Simulation summary

## Ag adatom on suspended graphene with a double vacancy in which 4 of the edge carbons are substituted by O
r2SCAN+rVV10 results
remark: not checked against measurements
out-of-plane migration barrier through the layer from the landing site: 1.82 eV

## one Co atom on free-standing single-layer h-BN with a tetravacancy (one N and its three neighbours) having 6 H-terminated rim atoms, one H each
rev-vdW-DF2 on r2SCAN+rVV10 geometries results
remark: not checked against measurements
out-of-plane migration barrier through the layer from the landing site: 0.67 eV

## single Y atom on freestanding monolayer h-BN with a tetravacancy (one B and its three nearest neighbours missing)
rev-vdW-DF2 on r2SCAN+rVV10 geometries results
remark: not checked against measurements; leaving the opening costs more
out-of-plane migration barrier through the layer from the landing site: 0.04 eV

## one Pd atom on free-standing pristine monolayer 1H-MoS<sub>2</sub>, at 6% biaxial tension
rev-vdW-DF2 on r2SCAN+rVV10 geometries results
remark: not checked against measurements; assumes that the spin changes freely
out-of-plane migration barrier through the layer from the landing site: 2.37 eV

## one V atom on suspended single-layer 1H-MoSe<sub>2</sub> with two vertically aligned Se vacancies, one per face
rev-vdW-DF2 on r2SCAN+rVV10 geometries results
remark: not checked against measurements; leaving the opening costs more
out-of-plane migration barrier through the layer from the landing site: 1.36 eV

## Cu adatom on a free-standing 1H-TaS<sub>2</sub> monolayer with a V_S2 column vacancy (top and bottom S of the same column missing)
RPBE on rev-vdW-DF2 geometries results
remark: not checked against measurements
out-of-plane migration barrier through the layer from the landing site: 1.21 eV

## In adatom on freestanding h-BN monolayer with one missing hexagonal ring (six atoms)
r2SCAN+rVV10 results
remark: not checked against measurements; the atom falls into the opening, which then holds it; leaving the opening costs more
out-of-plane migration barrier through the layer from the landing site: 0.00 eV

## Pd adatom on free-standing N-doped monovacancy graphene, with the 3 atoms around the C vacancy replaced by N
RPBE on r2SCAN+rVV10 geometries results
remark: not checked against measurements
out-of-plane migration barrier through the layer from the landing site: 2.93 eV

## one Mn atom on free-standing graphene with a divacancy whose 4 rim atoms are replaced by N and O in turn
r2SCAN+rVV10 results
remark: not checked against measurements; leaving the opening costs more
out-of-plane migration barrier through the layer from the landing site: 0.24 eV

## one Mo atom on free-standing monolayer 1H-MoTe2 with two Te vacancies, one in each face and as close as they can be
rev-vdW-DF2 on r2SCAN+rVV10 geometries results
remark: not checked against measurements; the top is a crossing of two electronic states; leaving the opening costs more
out-of-plane migration barrier through the layer from the landing site: 0.81 eV

## one Co atom on a perfect InSe monolayer without a substrate
rev-vdW-DF2 on r2SCAN+rVV10 geometries results
remark: not checked against measurements; a trap on the path costs more to leave
out-of-plane migration barrier through the layer from the landing site: 0.51 eV

## single-atom Sb on a suspended graphene monolayer with a 21.8° misorientation tilt grain boundary built from pentagons and heptagons
HSE06+rVV10 on r2SCAN+rVV10 geometries results
remark: not checked against measurements; assumes that the spin changes freely
out-of-plane migration barrier through the layer from the landing site: 8.36 eV

## single K atom on freestanding 1H-NbS<sub>2</sub> monolayer with one S vacancy in the top S layer
rev-vdW-DF2 results
remark: not checked against measurements
E<sub>a</sub> for penetration of the sheet from above, from the landing site: 5.97 eV
penetration barrier from below, relative to the landing site: 6.01 eV

## one Au atom on unsupported perfect graphene
r2SCAN+rVV10 results
remark: not checked against measurements
out-of-plane migration barrier through the layer from the landing site: 10.53 eV

## single Ag atom on freestanding monolayer h-BN with a tetravacancy (one B and its three nearest neighbours missing)
rev-vdW-DF2 on r2SCAN+rVV10 geometries results
remark: not checked against measurements; leaving the opening costs more
out-of-plane migration barrier through the layer from the landing site: 0.11 eV

## one Ru atom on free-standing pristine graphene, at 6% biaxial tension
HSE06+rVV10 on r2SCAN+rVV10 geometries results
remark: not checked against measurements
out-of-plane migration barrier through the layer from the landing site: 3.39 eV

## one Hf atom on free-standing monolayer 1H-TaS2 with one S vacancy in the upper face
r2SCAN+rVV10 on rev-vdW-DF2 geometries results
remark: not checked against measurements; noisy, as this method makes the sheet falsely magnetic
E<sub>a</sub> for penetration of the sheet from above, from the landing site: 2.09 eV
penetration barrier from below, relative to the landing site: 1.88 eV

## single Zr atom on freestanding 1H-WS<sub>2</sub> monolayer with one S vacancy in the top S layer
RPBE on r2SCAN+rVV10 geometries results
remark: not checked against measurements
E<sub>a</sub> for penetration of the sheet from above, from the landing site: 7.17 eV
penetration barrier from below, relative to the landing site: 3.93 eV

## one K atom on free-standing monolayer 1H-MoSe2 with one Mo vacancy
rev-vdW-DF2 on r2SCAN+rVV10 geometries results
remark: not checked against measurements; assumes that the spin changes freely
out-of-plane migration barrier through the layer from the landing site: 2.35 eV

## lone cobalt atom on a free-standing one-layer 1T-PtSe<sub>2</sub> membrane with one missing Se atom in the top face
HSE06+rVV10 on r2SCAN+rVV10 geometries results
remark: not checked against measurements; from below, a trap on the path costs more to leave; assumes that the spin changes freely
E<sub>a</sub> for penetration of the sheet from above, from the landing site: 1.90 eV
penetration barrier from below, relative to the landing site: 0.94 eV

## one Mo atom on free-standing monolayer h-BN with a single B vacancy
HSE06+rVV10 on r2SCAN+rVV10 geometries results
remark: not checked against measurements; leaving the opening costs more
out-of-plane migration barrier through the layer from the landing site: 2.19 eV

## single-atom Nb on a free-standing graphene monolayer with a C divacancy
rev-vdW-DF2 on r2SCAN+rVV10 geometries results
remark: not checked against measurements; leaving the opening costs more
out-of-plane migration barrier through the layer from the landing site: 2.30 eV

## lone scandium atom on a free-standing one-layer 1T-ZrS<sub>2</sub> membrane with one missing S atom in the top face
r2SCAN+rVV10 results
remark: not checked against measurements; may not be converged; a trap on the path costs more to leave
E<sub>a</sub> for penetration of the sheet from above, from the landing site: 1.51 eV
penetration barrier from below, relative to the landing site: 1.61 eV

## single vanadium atom on free-standing graphene with a divacancy whose 4 rim atoms alternate N, O, N, ...
r2SCAN+rVV10 results
remark: not checked against measurements; leaving the opening costs more
out-of-plane migration barrier through the layer from the landing site: 0.11 eV

## lone indium atom on a free-standing one-layer 1T-SnS<sub>2</sub> membrane with one missing S atom in the top face
rev-vdW-DF2 on r2SCAN+rVV10 geometries results
remark: not checked against measurements
E<sub>a</sub> for penetration of the sheet from above, from the landing site: 2.03 eV
penetration barrier from below, relative to the landing site: 2.29 eV
ΔE‡ for passage through the sheet from the most stable site: 2.21 eV

## single Re atom on freestanding pristine monolayer 1H-MoSe<sub>2</sub>
RPBE on r2SCAN+rVV10 geometries results
remark: not checked against measurements; a trap on the path costs more to leave
out-of-plane migration barrier through the layer from the landing site: 0.06 eV

## single Ir atom on freestanding 1H-MoTe<sub>2</sub> monolayer with one Te vacancy in the top Te layer
r2SCAN+rVV10 results
remark: not checked against measurements
E<sub>a</sub> for penetration of the sheet from above, from the landing site: 3.18 eV
penetration barrier from below, relative to the landing site: 0.04 eV

## one Au adatom on freestanding perfect h-BN monolayer with the in-plane lattice expanded by 4% biaxially
RPBE on r2SCAN+rVV10 geometries results
remark: not checked against measurements
out-of-plane migration barrier through the layer from the landing site: 7.38 eV

## one W atom on free-standing monolayer h-BN with a divacancy
r2SCAN+rVV10 results
remark: not checked against measurements; assumes that the spin changes freely; leaving the opening costs more
out-of-plane migration barrier through the layer from the landing site: 1.02 eV

## one Cd atom on free-standing monolayer h-BN with a 21.8° tilt boundary of pentagons and heptagons, with B-B bonds
HSE06+rVV10 on r2SCAN+rVV10 geometries results
remark: not checked against measurements
E<sub>a</sub> for penetration of the sheet from above, from the landing site: 7.65 eV
penetration barrier from below, relative to the landing site: 7.65 eV

## one Na atom on free-standing graphene with a six-atom hole (one ring) whose 6 rim atoms each carry one H
HSE06+rVV10 on r2SCAN+rVV10 geometries results
remark: not checked against measurements
out-of-plane migration barrier through the layer from the landing site: 1.21 eV

## one gallium atom on an unsupported 1T-SnS<sub>2</sub> monolayer with two sulfur vacancies, one on each side, at the closest possible distance
HSE06+rVV10 on r2SCAN+rVV10 geometries results
remark: not checked against measurements; may not be converged
out-of-plane migration barrier through the layer from the landing site: 0.43 eV